* •N≡Si2Ga dangling bond with an added F, near the interface of Si3N4 on polar-face Al0.25Ga0.75N, 1.4 Å into the amorphous Si3N4 from interface 1, the metal face, (0001), of Al0.25Ga0.75N against Si3N4: HISS (remark: one site in one model; the site was built around H, so may be tight; a lower structure may be missing; the passivant doesn't stay bonded at the defect; the defect moves or rebonds away from this site; not checked against measurements) dissociation energy for release of a free F atom, defect charge q = -1 in both initial and final states 1.96 eV, E_b vs. free F atom (E_F = E_v + E_g/2 in Al0.25Ga0.75N, > 0 if bound) 1.96 eV, binding energy relative to an isolated F atom with the Fermi level at the conduction band minimum of Al0.25Ga0.75N (positive = bound) 3.24 eV